Calculated properties

According to r2SCAN shifted to the HSE06 gap, Ag4MnGe2S7 (space group Cc) has a refractive index at 589 nm in a direction 5° from the b axis of 2.71, a refractive index at 589 nm at 25° to the c axis of 2.72 and a refractive index at 589 nm in a direction 28° from the a axis of 2.82.
According to r2SCAN+rVV10, AgBrCl (space group Cm) has a mean Bader atomic volume of silver of 17.7 Å³, a mean Bader atomic volume of bromine of 31.2 Å³ and a mean Bader atomic volume of chlorine of 27.6 Å³.
According to r²SCAN, recoil-free γ-ray resonance absorption by iridium-193 in Ca6IrAg5 (space group Cmmm) has an Ir Mössbauer isomer shift with respect to iridium metal of 1.66 mm/s.
According to r²SCAN, Y2Rh5AlB2 (space group P4/mbm) has an yttrium 4d occupation number per atom of 2.0, a centre of gravity of the occupied Y 4d states with respect to the Fermi energy of -3.26 eV, a rhodium 4d occupation number per atom of 8.3, a centre of gravity of the occupied Rh 4d states with respect to the Fermi energy of -3.04 eV, an aluminum 3p occupation number per atom of 2.2 and a centre of gravity of the occupied Al 3p states with respect to the Fermi energy of -3.18 eV.
According to r2SCAN+rVV10, C2H4LiN5O6 (space group C2/c) has a me* of 4.60 mₑ.
At the r²SCAN level, CaNi4Cu (space group F-43m) shows a Ca 3d PDOS at EF (states/eV/Ca atom) of 0.29, a Ni 3d PDOS at EF (states/eV/Ni atom) of 0.84 and a Cu 3d PDOS at EF (states/eV/Cu atom) of 0.090.
At the r²SCAN level, Sc2Pd4GaAl (space group P4/mmm) shows an optical dielectric constant (real part, 633 nm) of -5.3 and an imaginary part of the dielectric constant at a wavelength of 633 nm of 6.3.
At the r2SCAN+U level, Cs3Cu2F7 (space group I4/mmm) shows an E_hull of 46 meV/atom and a volumetric mass density of 5.28 g cm⁻³.
At the HSE level, RbLiPaBr6 (space group P-31c) shows a calculated smallest direct band-gap energy Eg,dir of 3.38 eV.
At the r²SCAN level, Ca5Mg4 (space group I4/mmm) shows an optical dielectric constant (real part, 633 nm) of -12 and an imaginary part of the dielectric constant at a wavelength of 633 nm of 8.7.
According to HSE, Al2Si2O7 (space group C2/c) has a calculated smallest direct band-gap energy Eg,dir of 7.19 eV and a calculated electronic band gap Eg with SOC included of 7.19 eV.
At the r²SCAN level, TiNb4B6 (space group Cmmm) shows a volume per atom of 10.6 Å³ per atom.